1. wurtzite AlN (P63mc), Mg on Al's site next to Zr on Al's site, charge -1, spin 1/2, about Cs symmetry, nucleus: Al with 4 N at 1.87 to 1.88 Å, 2.96 Å from the atom with the most spin, mean of 2 alike: DD-PBE0 on HSE06 geometries (remark: the isotropic part lacks core polarization) ²⁷Al isotropic hyperfine coupling constant 16.2 MHz, b(²⁷Al) = (A∥ − A_iso)/2 0.49 MHz
2. alpha-Al2O3, Mo interstitial, charge +1, spin 1/2, about Ci symmetry, nucleus: Al with 6 O at 1.83 to 2.00 Å, 2.85 Å from the atom with the most spin, mean of 2 alike: DD-PBE0 on HSE06 geometries (remark: the isotropic part lacks core polarization) ²⁷Al isotropic hyperfine coupling constant 3.71 MHz, b(²⁷Al) = (A∥ − A_iso)/2 0.55 MHz